Computed values

r2SCAN+rVV10 predicts that PbLiKCl6 in R3, no. 146 (remark: the crystal is unstable) has an energy to give off Cl2 of -1.12 eV per molecule. r2SCAN+rVV10 predicts that CuLiRb2Cl6 in Pnnm, no. 58 has an energy to give off Cl2 of 0.67 eV per molecule and a mass that the first step gives off as Cl2 of 7.8 %. r2SCAN gives magnesium perchlorate (Mg(ClO4)2) in P2_1/c, no. 14 (species: Cl2) an energy to give off Cl2 of 0.55 eV per molecule and a mass that the first step gives off as Cl2 of 31.8 %. r2SCAN+rVV10 predicts that potassium hexachloroplumbate (K2PbCl6) in P2_1/c, no. 14 has an energy to give off Cl2 of 0.77 eV per molecule and a mass that the first step gives off as Cl2 of 14.2 %. r2SCAN predicts that PdCdCl6 in R3, no. 146 (species: Cl2) has an energy to give off Cl2 of 0.79 eV per molecule and a mass that the first step gives off as Cl2 of 8.2 %. rev-vdW-DF2 predicts that HgCl2 in Pnma (species: Cl2) has an energy to give off Cl2 of 1.83 eV per molecule and a mass that the first step gives off as Cl2 of 13.1 %. r2SCAN+rVV10 predicts that Fe2BaCl8 in I-4, no. 82 has an energy to give off Cl2 of 2.33 eV per molecule and a mass that the first step gives off as Cl2 of 13.3 %.